Q: What does DFT-r2SCAN give for LaRuAs2 (space group R-3m)?
A: The (ρλ)_avg over directions is 14.81 10⁻¹⁶ Ω m², the basal-plane ρλ is 13.88 10⁻¹⁶ Ω m², the product of resistivity and electron mean free path along the c direction is 17.10 10⁻¹⁶ Ω m², the Poisson's ratio ν_H in the Hill approximation is 0.346, the longitudinal sound speed in the polycrystalline material is 4.527 km/s and the polycrystalline transverse sound velocity is 2.194 km/s.

Task: estimate the DFT-PBEsol result for Ir₂CuAl (space group P4/mmm, #123).
Answer: (ρλ)_avg over directions 7.894 10⁻¹⁶ Ω m², basal-plane ρλ 7.969 10⁻¹⁶ Ω m², product of resistivity and electron mean free path along the c direction 7.748 10⁻¹⁶ Ω m², Poisson's ratio ν_H in the Hill approximation 0.317, longitudinal sound speed in the polycrystalline material 5.141 km/s and polycrystalline transverse sound velocity 2.661 km/s

Q: What does DFT-PBEsol give for ZrPd₂Cu (space group I4/mmm, #139)?
A: The (ρλ)_avg over directions is 13.70 10⁻¹⁶ Ω m², the basal-plane ρλ is 13.82 10⁻¹⁶ Ω m², the product of resistivity and electron mean free path along the c direction is 13.48 10⁻¹⁶ Ω m², the Poisson's ratio ν_H in the Hill approximation is 0.331, the longitudinal sound speed in the polycrystalline material is 5.187 km/s and the polycrystalline transverse sound velocity is 2.605 km/s.

Task: estimate the DFT-PBEsol result for BaLaTe₂ (space group R-3m, #166).
Answer: (ρλ)_avg over directions 22.63 10⁻¹⁶ Ω m², basal-plane ρλ 22.36 10⁻¹⁶ Ω m², product of resistivity and electron mean free path along the c direction 23.18 10⁻¹⁶ Ω m², Poisson's ratio ν_H in the Hill approximation 0.282, longitudinal sound speed in the polycrystalline material 3.542 km/s and polycrystalline transverse sound velocity 1.951 km/s

Q: What does DFT-PBEsol give for Ba₂AuSb (space group P4/mmm, #123)?
A: The (ρλ)_avg over directions is 37.35 10⁻¹⁶ Ω m², the basal-plane ρλ is 67.11 10⁻¹⁶ Ω m², the product of resistivity and electron mean free path along the c direction is 19.79 10⁻¹⁶ Ω m², the Poisson's ratio ν_H in the Hill approximation is 0.278, the longitudinal sound speed in the polycrystalline material is 2.893 km/s and the polycrystalline transverse sound velocity is 1.604 km/s.

Q: What does DFT-PBEsol give for ZnScZr₂ (space group P4mm, #99)?
A: The (ρλ)_avg over directions is 19.47 10⁻¹⁶ Ω m², the basal-plane ρλ is 15.30 10⁻¹⁶ Ω m², the Poisson's ratio ν_H in the Hill approximation is 0.328, the longitudinal sound speed in the polycrystalline material is 4.695 km/s, the polycrystalline transverse sound velocity is 2.373 km/s and the elastic-constant Debye temperature T_D is 290.8 K.

Q: What does DFT-PBEsol give for TiPtAuCu (space group I-4m2)?
A: The (ρλ)_avg over directions is 35.58 10⁻¹⁶ Ω m², the basal-plane ρλ is 35.70 10⁻¹⁶ Ω m², the product of resistivity and electron mean free path along the c direction is 35.34 10⁻¹⁶ Ω m², the Poisson's ratio ν_H in the Hill approximation is 0.345, the longitudinal sound speed in the polycrystalline material is 4.545 km/s and the polycrystalline transverse sound velocity is 2.209 km/s.

Q: What does DFT-PBEsol give for LaAg₂ (space group I4/mmm, #139)?
A: The (ρλ)_avg over directions is 13.11 10⁻¹⁶ Ω m², the basal-plane ρλ is 11.96 10⁻¹⁶ Ω m², the product of resistivity and electron mean free path along the c direction is 16.23 10⁻¹⁶ Ω m² and the Poisson's ratio ν_H in the Hill approximation is 0.385.

Q: What does DFT-PBEsol give for VRh₂Ir (space group P4/mmm, #123)?
A: The (ρλ)_avg over directions is 9.725 10⁻¹⁶ Ω m², the basal-plane ρλ is 9.924 10⁻¹⁶ Ω m², the product of resistivity and electron mean free path along the c direction is 9.349 10⁻¹⁶ Ω m², the Poisson's ratio ν_H in the Hill approximation is 0.238, the longitudinal sound speed in the polycrystalline material is 6.408 km/s and the polycrystalline transverse sound velocity is 3.756 km/s.

Q: What does DFT-PBEsol give for YSc2N (space group R-3m)?
A: The (ρλ)_avg over directions is 17.46 10⁻¹⁶ Ω m², the basal-plane ρλ is 16.61 10⁻¹⁶ Ω m², the product of resistivity and electron mean free path along the c direction is 19.46 10⁻¹⁶ Ω m², the Poisson's ratio ν_H in the Hill approximation is 0.287, the longitudinal sound speed in the polycrystalline material is 5.427 km/s and the polycrystalline transverse sound velocity is 2.964 km/s.

Q: What does DFT-PBEsol give for SrMg₂Y (space group P4/mmm, #123)?
A: The (ρλ)_avg over directions is 17.34 10⁻¹⁶ Ω m², the basal-plane ρλ is 14.50 10⁻¹⁶ Ω m², the product of resistivity and electron mean free path along the c direction is 28.50 10⁻¹⁶ Ω m² and the Poisson's ratio ν_H in the Hill approximation is 0.269.

Q: What does DFT-PBEsol give for HfLiZn (space group P-6m2, #187)?
A: The (ρλ)_avg over directions is 11.92 10⁻¹⁶ Ω m², the basal-plane ρλ is 25.42 10⁻¹⁶ Ω m², the product of resistivity and electron mean free path along the c direction is 5.782 10⁻¹⁶ Ω m², the Poisson's ratio ν_H in the Hill approximation is 0.264, the longitudinal sound speed in the polycrystalline material is 3.929 km/s and the polycrystalline transverse sound velocity is 2.224 km/s.

Q: What does DFT-r2SCAN give for CaCo2Si2 (space group I4/mmm) (on the lattice of CaAg2Si2)?
A: The (ρλ)_avg over directions is 14.19 10⁻¹⁶ Ω m², the basal-plane ρλ is 12.14 10⁻¹⁶ Ω m² and the product of resistivity and electron mean free path along the c direction is 21.41 10⁻¹⁶ Ω m².

Q: What does DFT-PBEsol give for PtCu2In (space group P4/mmm)?
A: The (ρλ)_avg over directions is 9.362 10⁻¹⁶ Ω m², the basal-plane ρλ is 8.900 10⁻¹⁶ Ω m², the product of resistivity and electron mean free path along the c direction is 10.45 10⁻¹⁶ Ω m², the Poisson's ratio ν_H in the Hill approximation is 0.355, the longitudinal sound speed in the polycrystalline material is 4.323 km/s and the polycrystalline transverse sound velocity is 2.047 km/s.

Q: What does DFT-PBEsol give for AuAg2In (space group I-4m2)?
A: The (ρλ)_avg over directions is 8.736 10⁻¹⁶ Ω m², the basal-plane ρλ is 9.229 10⁻¹⁶ Ω m², the product of resistivity and electron mean free path along the c direction is 7.893 10⁻¹⁶ Ω m², the Poisson's ratio ν_H in the Hill approximation is 0.398, the longitudinal sound speed in the polycrystalline material is 3.489 km/s and the polycrystalline transverse sound velocity is 1.435 km/s.

Q: What does DFT-PBEsol give for Sc₂SbS (space group P-6m2, #187)?
A: The (ρλ)_avg over directions is 18.99 10⁻¹⁶ Ω m², the basal-plane ρλ is 15.83 10⁻¹⁶ Ω m², the product of resistivity and electron mean free path along the c direction is 31.61 10⁻¹⁶ Ω m², the Poisson's ratio ν_H in the Hill approximation is 0.258, the longitudinal sound speed in the polycrystalline material is 5.486 km/s and the polycrystalline transverse sound velocity is 3.132 km/s.

Task: estimate the DFT-PBEsol result for SrAu₅ (space group F-43m, #216).
Answer: (ρλ)_avg over directions 21.09 10⁻¹⁶ Ω m², Poisson's ratio ν_H in the Hill approximation 0.370, longitudinal sound speed in the polycrystalline material 3.256 km/s, polycrystalline transverse sound velocity 1.480 km/s and elastic-constant Debye temperature T_D 183.5 K

Q: What does DFT-PBEsol give for SrAu₃ (space group R-3m, #166)?
A: The (ρλ)_avg over directions is 15.96 10⁻¹⁶ Ω m², the basal-plane ρλ is 13.01 10⁻¹⁶ Ω m², the product of resistivity and electron mean free path along the c direction is 29.29 10⁻¹⁶ Ω m², the Poisson's ratio ν_H in the Hill approximation is 0.342, the longitudinal sound speed in the polycrystalline material is 2.736 km/s and the polycrystalline transverse sound velocity is 1.340 km/s.

Task: estimate the DFT-PBEsol result for BaSrPdAl (space group R3m, #160).
Answer: (ρλ)_avg over directions 19.11 10⁻¹⁶ Ω m², basal-plane ρλ 16.59 10⁻¹⁶ Ω m², product of resistivity and electron mean free path along the c direction 27.50 10⁻¹⁶ Ω m², Poisson's ratio ν_H in the Hill approximation 0.405, longitudinal sound speed in the polycrystalline material 2.451 km/s and polycrystalline transverse sound velocity 0.979 km/s

Task: estimate the DFT-PBEsol result for ZrCuAl2 (space group P4/mmm).
Answer: (ρλ)_avg over directions 14.20 10⁻¹⁶ Ω m², basal-plane ρλ 16.92 10⁻¹⁶ Ω m², product of resistivity and electron mean free path along the c direction 10.73 10⁻¹⁶ Ω m², Poisson's ratio ν_H in the Hill approximation 0.235, longitudinal sound speed in the polycrystalline material 6.404 km/s and polycrystalline transverse sound velocity 3.770 km/s

Task: estimate the DFT-PBEsol result for YNbP₂ (space group R-3m, #166).
Answer: (ρλ)_avg over directions 19.35 10⁻¹⁶ Ω m², basal-plane ρλ 17.50 10⁻¹⁶ Ω m², product of resistivity and electron mean free path along the c direction 24.54 10⁻¹⁶ Ω m², Poisson's ratio ν_H in the Hill approximation 0.255, longitudinal sound speed in the polycrystalline material 6.558 km/s and polycrystalline transverse sound velocity 3.759 km/s

Q: What does DFT-r2SCAN give for WCu3 (space group Pm-3m) (remark: doubtful)?
A: The (ρλ)_avg over directions is 8.483 10⁻¹⁶ Ω m².

Q: What does DFT-PBEsol give for TaHfC₂ (space group R3m, #160)?
A: The (ρλ)_avg over directions is 12.57 10⁻¹⁶ Ω m², the basal-plane ρλ is 9.874 10⁻¹⁶ Ω m², the product of resistivity and electron mean free path along the c direction is 27.65 10⁻¹⁶ Ω m², the Poisson's ratio ν_H in the Hill approximation is 0.257, the longitudinal sound speed in the polycrystalline material is 6.039 km/s and the polycrystalline transverse sound velocity is 3.456 km/s.

Task: estimate the DFT-PBEsol result for BaPdAgZn (space group R3m, #160).
Answer: (ρλ)_avg over directions 17.38 10⁻¹⁶ Ω m², basal-plane ρλ 14.39 10⁻¹⁶ Ω m², product of resistivity and electron mean free path along the c direction 29.78 10⁻¹⁶ Ω m², Poisson's ratio ν_H in the Hill approximation 0.317, longitudinal sound speed in the polycrystalline material 3.307 km/s and polycrystalline transverse sound velocity 1.711 km/s